First-principles data

[WC] TiPbO2Te in P4mm, No. 99: hole mass (harmonic mean over directions) = 0.483 m_e
[r2SCAN+rVV10] Bi2Sn2Ni3 in Cm, No. 8 (remark: doubtful: it includes the strain energy of another functional's geometry): formation energy = -0.07 eV/atom
[rev-vdW-DF2] PbCdO2, two-dimensional (2D) nanosheet: hole mass (harmonic mean over directions) = 0.629 m_e
[HSE06@PBE] zinc-blende ZnS: computed smallest direct gap = 3.134 eV; vs expt.: band gap 3.54 eV (zincblende, 300 K, direct)
[DFT-PBE] PbSiGe2 in R3m, +0.8% uniaxial strain along [0001]: lattice constant a = 4.220 Å, lattice constant c = 21.29 Å, density = 5.775 g/cm³, mean distance to the nearest neighbour = 2.522 Å, shortest distance from Ge to its first shell of neighbours = 2.425 Å, longest distance from Ge to its first shell of neighbours = 2.794 Å
[DFT-PBE] rock-salt vanadium nitride in Fm-3m, No. 225: formation energy = -1.24 eV/atom; vs expt.: formation enthalpy -52 kcal/mol (298 K)
[Tersoff (force field)] Ge5Si in P-3m1, No. 164, biaxially strained by -3% in the (0001) plane (remark: without LO-TO splitting): highest zone-center phonon frequency = 455 cm-1
[DFT-r2SCAN] ordered In0.75Ga0.25Se in I-42m, No. 121 (remark: doubtful: it includes the strain energy of another functional's geometry): formation energy = -0.56 eV/atom